r2SCAN run on HfTa5Mo6 [Immm] finished: density of states within about 0.4 eV of the Fermi energy = 0.905 states/eV per atom
v2-sregTM run on ordered Sn0.5Ge0.25Si0.25 [P63mc], bismuth on the tin site (next to 1 Ge and 3 Sn), 1 out of 16 finished: density of states within about 0.4 eV of the Fermi energy = 0.262 states/eV per atom
HSE06 run on SrPtAl2Si [I4mm] finished: density of states within about 0.4 eV of the Fermi energy = 0.275 states/eV per atom
r2SCAN run on Y2Pt5Cu5 [Pmmm], neutral copper-on-yttrium antisite defect (18-fold site), 24-site supercell finished: density of states within about 0.4 eV of the Fermi energy = 0.422 states/eV per atom
r²SCAN+D4 run on BaAl4 [I4/mmm], indium on the aluminum site (5-fold site), doped at 1 in 20, biaxially strained by -1.5% in the (001) plane finished: density of states within about 0.4 eV of the Fermi energy = 0.270 states/eV per atom
HSE06 run on SrRh6SiAs3 [P-6m2], neutral vacancy on the rhodium sublattice (12-fold site), 33-site supercell finished: density of states within about 0.4 eV of the Fermi energy = 0.338 states/eV per atom
r²SCAN+SOC run on Ca3LaPt8 [P3m1] finished: density of states within about 0.4 eV of the Fermi energy = 0.555 states/eV per atom
PBEsol run on HfAuZn4 [Cmmm] finished: density of states within about 0.4 eV of the Fermi energy = 0.349 states/eV per atom